Computed values

Q: What does TASK give for BaGe3O9Sn (No. 188)?
A: The theoretical Eg^dir − Eg (TASK) is 0.11 eV.